Calculated properties

formula & symmetry & case & theory & result \\
\hline
Hg$_2$Cd$_3$S$_4$Se & R3m & +3% isotropic strain within the (0001) plane & HSE06 & calculated VBM–CBM gap 0.77 eV \\
Ca$_3$Mg$_2$Cu$_2$As$_4$ & P$\bar{3}$m1 & in the Sr$_3$Mg$_2$Cu$_2$As$_4$ lattice & LDA+SOC & lowest zone-centre optic mode frequency (negative when imaginary) 51.68 cm-1 \\